PdAuZn2 in I4/mmm
functional: PBE
ΔE_f: -0.4 eV per atom

Cs2KAu3Sb2 in R-3m, no. 166
functional: r2SCAN+rVV10
ΔE_f: -0.5 eV per atom

Ca7LaRu in Cmcm, no. 63
functional: r²SCAN
ΔE_f: -0.1 eV per atom

K2Si4S9 in P1, no. 1
functional: r²SCAN
ΔE_f: -0.9 eV per atom

HgTiTe2 in P-3m1, no. 164
functional: r²SCAN
ΔE_f: -0.6 eV per atom

KSrRh4As4 in P4/mmm, no. 123
functional: r²SCAN
ΔE_f: -0.8 eV per atom

ScCrP in Pnma, no. 62
functional: r²SCAN
ΔE_f: -1.0 eV per atom

K2MnF4 in I4/mmm
functional: r²SCAN
ΔE_f: -3.0 eV per atom